First-principles data

At the r2SCAN level, an ultrathin sheet of HfTiS4 shows a unit-cell parameter a of 3.544 Å, a unit-cell parameter b of 6.136 Å and a thickness excluding van der Waals radii of 2.868 Å.
At the r2SCAN level, a substitutional scandium impurity at the titanium site (ScTi) in Ti2Mo2Ru in I4/mmm (1 in 10) shows a unit-cell parameter a of 3.117 Å, a length of lattice vector c of 15.77 Å, an average distance from the impurity site to the 14 nearest atoms of 2.919 Å and a volumetric strain based on volume per atom of 1.029 %.